Calculated properties

formula & space group & case & method & result \\
\hline
Au$_7$Pt & I4/mmm & - & PET-OMat-S (machine-learned potential) & lowest Γ-point phonon frequency excluding acoustic modes (imaginary reported as negative) 56.79 cm⁻¹ \\
BaFeSO$_6$ & P312 & - & DFT (PBEsol) & B$_0$ 125 GPa \\
CsRb$_2$ReO$_4$ & I$\bar{4}$2m & - & HSE06 hybrid DFT & ΔE$_f$ -1.63 eV/atom \\
MoW$_5$Ir$_4$Ni$_2$ & Cm & biaxial ε$_∥$ = +2.4%, (001) plane & SOGGA & near-Fermi-level density of states (DOS, window half-width ≈ 0.4 eV) 0.782 states/eV per atom \\